orthorhombic YSc$_{2}$InN$_{4}$ (yttrium scandium indium nitride) (space group Pmm2, No. 25); DFT-LDA; calculated E$_{gap}$ 0.61 eV
orthorhombic ordered Ta$_{0.5}$Nb$_{0.5}$N (space group Pmc2$_{1}$, No. 26); PET-OMat-S (machine-learned potential); ΔE$_{f}$ -0.79 eV/atom